Computed values

compound; system; method; remark; result
a-SiO2, surface OH number density = 4.1 per nm²; etch step (*O)3SiF + HF(g) → (*O)2SiF2 + *OH (HF breaking the Si-O back bond), at a site where one Si atom starts bonded to F at 1.58, O at 1.60, O at 1.61, O at 1.63 Å, 1.45 nm² cell; RPBE//r2SCAN+rVV10; "not checked against measurements; one patch of a glass that a learned potential made; one site of one small amorphous model; the reference surface relaxed to a lower form; the surface is metastable, as it has a lower form"; E_ads before reaction (negative = bound) -0.17 eV
Ge(100)-2×1 covered by OH and H (one each per dimer), same-side OH arrangement along the dimer row; reaction O-H* + TiCl4 → O-TiCl3* + HCl (first ligand exchange), 1.28 nm² cell; RPBE//r2SCAN+rVV10; not checked against measurements; "E_ads before reaction (negative = bound) 0.19 eV; reaction energy ΔE, separated reactants → separated products 0.21 eV; ΔE_rxn from the separated reactants to the adsorbed products, prior to desorption 0.41 eV; energy of desorption of the gaseous product -0.20 eV"